Simulation summary

orthorhombic Hf3GeO8 (Immm, orthorhombic); r2SCAN (remark: doubtful: it includes the strain energy of another functional's geometry); enthalpy of mixing ΔH_mix from the P42/mnm end members GeO2 and HfO2 55.84 meV per atom